{"formula": "O-deficient, Mn-doped monoclinic Hf0.5Zr0.5O2 (P21/c), 9.38% of cation sites holding Mn and 4.69% of O sites empty for charge neutrality", "case": "unstressed, disorder represented by a single Zr15Hf14Mn3O61 quasirandom cell", "xc": "r²SCAN+rVV10", "effective coordination number of manganese": 5.7, "mean bond length around Mn [Å]": 2.161, "effective coordination number of hafnium": 6.5, "mean bond length around Hf [Å]": 2.113, "effective coordination number of zirconium": 6.5, "mean bond length around Zr [Å]": 2.135}
{"formula": "MIM structure with a monoclinic HfO2(010) dielectric, TiN(001) electrodes and 3.7 × 10¹⁴ cm⁻² of excess O", "case": "Hf atom (bonded to 5 O at 1.94 to 2.27 Å and 1 F at 2.20 Å; bonded to the added F; 3.0 Å into the monoclinic HfO2(010) from the electrode's outer plane) at F on O's site (2.0 Å into the monoclinic HfO2(010) from the electrode's outer plane) in a stack", "xc": "LAK ΔSCF on r²SCAN geometries", "remark": "atoms' shifts narrowly missed their lab check; one small model of the interface; a final state screened by an electron from the metal, up to 1 eV under the poorly screened one; the shift's zero is unsure by a few tenths of an eV; the frozen core made Hf's shifts 21% too large in test molecules", "Hf 4f core-level binding-energy shift ΔE_B from the mean peak position 3 to 5.5 Å from the metal in monoclinic HfO2(010) with the defect absent [eV]": -0.05}